Calculated properties

transition-state theory on r²SCAN+rVV10 (no better than guessing on published processes) gives the initial uptake of bis(ethylcyclopentadienyl)ruthenium after the inhibitor acetylacetone (enol) (100 Pa; a layer with a one-molecule gap in each cell wherever it stays) on bare Ru(0001) versus amorphous TiO2 with 4.1 OH per nm² (precursor at 10 Pa) (remark: this method missed its lab check on sticking probabilities; first steps on ideal surfaces, not a film's selectivity; one patch of a glass that a learned potential made; this approach missed its lab check on selectivity; uptake on Ru(0001) may be too high) a log10 of the uptake selectivity for Ru(0001) over TiO2 (ratio of rates) at 150 °C of 24.0.